First-principles data

1. Al₅HfMnNi (I4mm): r2SCAN bulk modulus 117 GPa
2. AlMgO₅P (P2₁/c): r2SCAN bulk modulus 105 GPa
3. CuS₆Ti₃ (R3̄): r2SCAN bulk modulus 69 GPa
4. C₅NbTi₅ (C2/m): r2SCAN bulk modulus 235 GPa
5. HfTi2Al2 (P4/mbm): r2SCAN bulk modulus 113 GPa
6. BaV(BO3)2 (R-3): r²SCAN+U bulk modulus 107 GPa
7. MgNNi₂Rh (P4/mmm): r2SCAN bulk modulus 196 GPa
8. CsF₃OV (Pbam): r²SCAN+U bulk modulus 33 GPa
9. KLi₃O₄Pb (P1̄): r2SCAN bulk modulus 67 GPa
10. AlNi₃Si₄Y₂ (P4̄m2): r2SCAN bulk modulus 138 GPa
11. AgMg₄Pd₂ (R3̄m): r2SCAN bulk modulus 73 GPa
12. Al₄Ir₃Rh (I4/mmm): r2SCAN bulk modulus 242 GPa
13. YCu3Co4O12 (Im-3): r²SCAN+U bulk modulus 249 GPa
14. Ca3(BO3)2 (R-3c): r2SCAN bulk modulus 97 GPa
15. NdSe₂ (P4/nmm): r2SCAN bulk modulus 78 GPa
16. AsBi₃Ga₄ (R3m): r²SCAN+rVV10 bulk modulus 50 GPa
17. CsCl-type LuZn: r2SCAN bulk modulus 75 GPa
18. B₂NbO₆Rb (Pmn2₁): r2SCAN bulk modulus 49 GPa
19. As₃Fe₂Mn₃Rh (Amm2): r2SCAN bulk modulus 136 GPa
20. Mg8AuAl2 (Immm): r2SCAN bulk modulus 50 GPa
21. BLiO₃Sr (P2₁/c): r2SCAN bulk modulus 70 GPa
22. Mg₂NiRh (Fm3̄m): r2SCAN bulk modulus 115 GPa
23. AcH₃O₃ (P6₃/m): r2SCAN bulk modulus 54 GPa
24. Zr2Ir3Al (P63/mmc): r2SCAN bulk modulus 220 GPa
25. B₂Ru₃Yb (P6/mmm): r2SCAN bulk modulus 229 GPa
26. ZnTa2N4 (Fd-3m): r2SCAN bulk modulus 223 GPa
27. Li₂Nb₄O₁₁ (C2/c): r2SCAN bulk modulus 148 GPa
28. CaGeRu₂Si (I4mm): r2SCAN bulk modulus 119 GPa
29. Al₈Mn₅ (I4̄3m): r2SCAN bulk modulus 105 GPa
30. Ba₂Cu₂SSe₂ (C2/m): r²SCAN+rVV10 bulk modulus 55 GPa
31. Ge₄MgPt₃Y₂ (P4̄m2): r2SCAN bulk modulus 123 GPa
32. La3Cu2In7 (Cmmm): r2SCAN bulk modulus 65 GPa